## zirconium titanate (ZrTiO₄) [P2/c], Nb-on-Zr substitution
HSE06 results
remark: further charges may be stable
transition level ε(0/1+) measured from the VBM: 3.34 eV
donor ionization energy (0/1+): 1.41 eV

## Ba₂P₂TeO₉ [P1̄], H interstitial
r2SCAN with HSE06 band edges results
transition level ε(1-/1+) measured from the VBM: 3.32 eV
transition level ε(1-/1+) measured down from the CBM: 1.84 eV